Al4W in P1, #1, Bi_W (11-fold site), on 1 of 6 sublattice sites by WC (remark: doubtful: it includes the strain energy of another functional's geometry) -> substitution energy E_sub 3.2 eV
ZnMgSiO4 in Pmc21, #26, Li_Mg, on 1 of 4 sublattice sites by PET-OMat-S (machine-learned potential) -> substitution energy E_sub 2.3 eV
Ga4PdPt3Y2 in C222, #21, Al_Ga (site 2 of 3), on 1 of 12 sublattice sites by PET-OMAD-S (machine-learned potential) -> substitution energy E_sub -0.4 eV
hexagonal gallium(III) sulfide in P61, #169, B_Ga (site 2 of 2), on 1 of 12 sublattice sites by r2SCAN+SOC -> substitution energy E_sub 1.3 eV
L10 IrV, Mo_V, on 1 of 16 sublattice sites by DFT-r2SCAN -> substitution energy E_sub 0.5 eV
1T-hafnium ditelluride in P-3m1, #164, K_Hf, on 1 of 9 sublattice sites by mBEEF (remark: doubtful: it includes the strain energy of another functional's geometry) -> substitution energy E_sub 3.1 eV
In11Ti5 in P4mm, #99, Hg_In (site 1 of 7), on 1 of 22 sublattice sites by DFT (LDA) (remark: doubtful: it includes the strain energy of another functional's geometry) -> substitution energy E_sub 0.0 eV
ordered AgInS0.5Te1.5 in C2, #5, P_S, on 1 of 4 sublattice sites by MACE-MPA-0 (machine-learned potential) -> substitution energy E_sub 1.0 eV
C54-titanium disilicide, Be_Si, on 1 of 24 sublattice sites by DFT-PBEsol -> substitution energy E_sub 1.4 eV
Mn5Si3-type Zr5Si3 in P63/mcm, #193, As_Si, on 1 of 12 sublattice sites by DFT-PBEsol -> substitution energy E_sub -0.6 eV
Ti5HfN5 in C2/m, #12, W_Hf, on 1 of 4 sublattice sites by DFT-PBEsol -> substitution energy E_sub 3.1 eV
ZrNi2Ge2 in P4/nmm, #129, Ga_Ge (5-fold site), on 1 of 16 sublattice sites by rMS-RPBEl (remark: doubtful: it includes the strain energy of another functional's geometry) -> substitution energy E_sub 0.6 eV
orthorhombic copper germanate, Pt_Ge, on 1 of 8 sublattice sites by r2SCAN+D3(BJ) (remark: not the ground state; doubtful) -> substitution energy E_sub 6.8 eV
famatinite Cu3SbS4, Au_Sb, on 1 of 4 sublattice sites by r2SCAN+D4 -> substitution energy E_sub 1.1 eV
V2CaO5 in Pmmn, #59, Al_V, on 1 of 8 sublattice sites by DFT-r2SCAN -> substitution energy E_sub -0.4 eV
ordered Ta0.5Nb0.5As0.125P0.875 in Cm, #8, Hf_Ta (site 2 of 4), on 1 of 8 sublattice sites by optB86b-vdW (remark: doubtful: it includes the strain energy of another functional's geometry) -> substitution energy E_sub -0.4 eV
211 MAX phase AlTa2C, Li_Ta, on 1 of 16 sublattice sites by r2SCAN+rVV10 (remark: doubtful) -> substitution energy E_sub 1.6 eV
Ti2HfGeO8 in Immm, #71, F_O (next to 1 Hf and 2 Ti), on 1 of 32 sublattice sites by DFT-PBEsol -> substitution energy E_sub -0.4 eV
Ti4N in Cmmm, #65, F_N, on 1 of 6 sublattice sites by DFT-PBEsol -> substitution energy E_sub 0.5 eV
magnesium orthosilicate in Cmc21, #36, Nb_Mg (4-fold site), on 1 of 12 sublattice sites by DFT-r2SCAN -> substitution energy E_sub 5.5 eV
HgSn2Pb3Te6 in Pm, #6, Bi_Pb (site 2 of 3), on 1 of 6 sublattice sites by MACE-MPA-0 (machine-learned potential) -> substitution energy E_sub 0.2 eV
thortveitite-type indium disilicate, Zr_In, on 1 of 8 sublattice sites by DFT-r2SCAN -> substitution energy E_sub -3.3 eV
Zr5Ge3 in P63/mcm, #193, Ta_Zr (15-fold site), on 1 of 20 sublattice sites by DFT-r2SCAN -> substitution energy E_sub 1.4 eV
rhodium, Pb_Rh, on 1 of 27 sublattice sites by AM05 (remark: doubtful: it includes the strain energy of another functional's geometry) -> substitution energy E_sub 1.0 eV